{"compound": "tetragonal platinum(II) sulfide", "method": "r2SCAN", "nearest neighbours (Pt–S) [Å]": 2.32}
{"compound": "kesterite-type Ag2ZnGeSe4", "system": "v_Ge, in the growth that favours it most", "method": "r2SCAN with HSE06 band edges", "remark": "further charges may be stable", "formation energy with Fermi level at valence band top (charge -4) [eV]": 7.40}